Ru(C₆H₆) on the Al/Ru-terminated (110) surface of RuAl; r2SCAN+rVV10//rev-vdW-DF2 (remark: the same calculation in rev-vdW-DF2 missed its lab check; the slab's lower magnetic state isn't used); ΔEf (vs. Ru(s), CH₄(g), H₂(g)): 6.47 eV
low-cristobalite SiO₂(101) carrying 4.9 single (Q³) SiOH groups per 100 Å², reaction O-H* + BF3 → O-BF2* + HF (first ligand exchange), 1.63 nm² cell; r2SCAN+rVV10; highest occupied orbital energy E_HOMO of the unreacted slab (vacuum level at zero): -8.31 eV; slab LUMO energy relative to vacuum before the reaction step: -1.60 eV; change in the supercell dipole moment along the outward surface normal from the pre-reaction surface to the TS: -0.40 e Å